First-principles data

Within revPBE, a sheet of WS2 (+3% biaxial strain in its plane) is found to have a calculated smallest direct gap of 1.423 eV.
CaSi [P6_3/mmc, no. 194] was studied in revPBE, where its density of states within about 0.2 eV of the Fermi energy equals 0.355 states/eV per atom and its Fermi velocity averaged over the Fermi surface equals 9.249 10⁵ m/s.
Within PBEsol, Y2GeMoS8 [I-4m2, no. 119] is found to have a calculated energy gap of 0.7 eV.
Within PET-OMat-S (machine-learned potential), HfGeN2 [C2/m] is found to have a VRH shear modulus G of 70.59 GPa, an aggregate Young's modulus Y (VRH) of 177.9 GPa, a Voigt-Reuss-Hill Poisson ratio ν_VRH of 0.260, a longitudinal wave speed cL in a polycrystal of 4.926 km s⁻¹, a transverse elastic wave velocity in the polycrystal of 2.805 km s⁻¹ and a Debye temperature derived from elastic moduli of 395.6 K.